Calculated properties

* HgZn4STe4 (space group I-4): PBEsol lowest ω_opt(Γ) (< 0 if imaginary) 44.36 cm^-1
* Ag2CuTaTe4 (space group P-42m): r2SCAN lowest ω_opt(Γ) (< 0 if imaginary) 39.38 cm^-1, average κ_L at 300 K 2.748 W/mK, κ_L perpendicular to c at 300 K 2.465 W/mK, c-axis κ_lat at 300 K 3.312 W/mK, average lattice thermal conductivity of the isotopically pure crystal at 300 K 2.761 W/mK
* Zr2Nb5 (space group R-3m): PBEsol lowest ω_opt(Γ) (< 0 if imaginary) 37.05 cm^-1
* Zr2TaB6 (space group P6/mmm): PBEsol lowest ω_opt(Γ) (< 0 if imaginary) 195.2 cm^-1, phonon resistivity ρ_ph perpendicular to c at T = 300 K 5.582 μΩ·cm, e-ph resistivity at 300 K (I ∥ c) 6.042 μΩ·cm, λ_ep 0.304, 300 K electron mean free path 18.75 nm
* Rb2InScS4 (space group P-3m1): r2SCAN lowest ω_opt(Γ) (< 0 if imaginary) 48.50 cm^-1, ⟨ε_∞⟩ 5.058, static refractive index n(0) averaged over directions 2.249, signed birefringence (n_ε − n_ω) -0.277
* Sn3Pt2S8Se2 (space group P3m1), -1.5% uniaxial strain along [11-20], other dimensions held: rVV10 lowest ω_opt(Γ) (< 0 if imaginary) 15.74 cm^-1
* Mn2P (space group I4/mcm), +2.4% shear strain between [001] and [110]: PBEsol lowest ω_opt(Γ) (< 0 if imaginary) 192.8 cm^-1
* Pd2NiIn4 (space group R-3m): HSE06 lowest ω_opt(Γ) (< 0 if imaginary) 72.80 cm^-1
* MnNi4 (space group Immm): MEAM (force field) lowest ω_opt(Γ) (< 0 if imaginary) 128.1 cm^-1
* SrCu2Te2 (space group I4/mmm), +1.2% uniaxial strain parallel to [100]: HSE12s+SOC lowest ω_opt(Γ) (< 0 if imaginary) 48.44 cm^-1
* Ag2Si (space group Immm): PET-OMAD-S (machine-learned potential) lowest ω_opt(Γ) (< 0 if imaginary) 71.61 cm^-1
* Cu2HgPbSSe3 (space group Cm), at the lattice parameters of Cu2HgGeSSe3: PET-MAD-S 1.6 (machine-learned potential) lowest ω_opt(Γ) (< 0 if imaginary) 12.25 cm^-1
* ZrCoNiZn (space group F-43m), -0.5% uniaxial strain parallel to [111]: PBEsol lowest ω_opt(Γ) (< 0 if imaginary) 159.3 cm^-1
* MgCd2HgTe4 (space group P-42m), at 1 GPa: r2SCAN lowest ω_opt(Γ) (< 0 if imaginary) 21.88 cm^-1
* MnP-type palladium monosilicide (space group Pnma), biaxial ε_∥ = -3.6%, (100) plane: PET-OMat-S (machine-learned potential) lowest ω_opt(Γ) (< 0 if imaginary) 83.53 cm^-1
* delafossite AgInO2 (space group R-3m), -3% uniaxial strain along [11-20]: r2SCAN lowest ω_opt(Γ) (< 0 if imaginary) 78.79 cm^-1
* Au2AgZn (space group P4/mmm), pressure: 3 GPa: HSE06 lowest ω_opt(Γ) (< 0 if imaginary) 69.08 cm^-1
* Ir2Cu2Ni (space group C2/m): r2SCAN lowest ω_opt(Γ) (< 0 if imaginary) 68.83 cm^-1
* corundum-type indium oxide, (11-20)-plane biaxial strain: +1.5%, cell clamped out of plane: r2SCAN lowest ω_opt(Γ) (< 0 if imaginary) 122.0 cm^-1, ⟨ε_∞⟩ 4.594, static refractive index n(0) averaged over directions 2.143; vs experimental value: unstrained In2O3 (Ia-3): electronic permittivity 3.95, refractive index 1.958
* Lu2In (space group P6_3/mmc), at the lattice parameters of Y2In: HSE06 lowest ω_opt(Γ) (< 0 if imaginary) 47.49 cm^-1
* BeAgVO4 (space group I-4): SevenNet-l3i5 (machine-learned potential) lowest ω_opt(Γ) (< 0 if imaginary) 59.84 cm^-1
* 3R-MoSe2 (space group R3m), -0.75% uniaxial strain along [11-20]: GFN1-xTB (tight binding) lowest ω_opt(Γ) (< 0 if imaginary) 131.1 cm^-1
* Sr2IrBiO6 (space group P-1), on the lattice of Ba2IrBiO6: PBEsol lowest ω_opt(Γ) (< 0 if imaginary) 52.66 cm^-1
* WPt5 (space group P-62m), at 6 GPa: EAM (force field) lowest ω_opt(Γ) (< 0 if imaginary) 61.19 cm^-1
* TaCoSi (space group F-43m): HSE06 lowest ω_opt(Γ) (< 0 if imaginary) 270.0 cm^-1
* SrAu2GeSn (space group Imm2): HSE06 lowest ω_opt(Γ) (< 0 if imaginary) 39.45 cm^-1
* InAl4P4Sb (space group R3m): r2SCAN lowest ω_opt(Γ) (< 0 if imaginary) 46.63 cm^-1, average κ_L at 300 K 33.54 W/mK, κ_L perpendicular to c at 300 K 41.76 W/mK, average lattice thermal conductivity of the isotopically pure crystal at 300 K 33.89 W/mK
* cubic hafnium oxide (space group Fm-3m): PBEsol lowest ω_opt(Γ) (< 0 if imaginary) 248.2 cm^-1
* Y3Au2Ag (space group P4/mmm): PBEsol lowest ω_opt(Γ) (< 0 if imaginary) 48.08 cm^-1, phonon resistivity ρ_ph perpendicular to c at T = 300 K 24.89 μΩ·cm, e-ph resistivity at 300 K (I ∥ c) 29.56 μΩ·cm, λ_ep 0.492, 300 K electron mean free path 5.143 nm
* Cd3Mg3Se5Te (space group P3m1): MACE-MPA-0 (machine-learned potential) lowest ω_opt(Γ) (< 0 if imaginary) 22.98 cm^-1
* TiAu4 (space group I4/m), +1.5% uniaxial strain along [100], other dimensions held: r2SCAN lowest ω_opt(Γ) (< 0 if imaginary) 61.38 cm^-1
* magnesium oxide (space group R3m): PET-OMAD-S (machine-learned potential) lowest ω_opt(Γ) (< 0 if imaginary) 114.6 cm^-1